First-principles data

compound & space group & case & functional & result \\
\hline
lanthanum actinium gallium nitride LaAc2GaN3 & P21 & - & GGA-PBEsol & surface energy of the lowest termination of the easiest face 0.56 J/m²; work function of the lowest termination of the easiest face 1.66 eV \\
W-Al compound WAl3 & C2/m & (001) face & r²SCAN & work function 4.7 eV \\
Mg2AsBr & R-3m & - & r²SCAN & formation energy -1.0 eV/atom \\
La4Si4O13 & P-1 & (10-4) face & r²SCAN & surface energy 1.0 J/m2 \\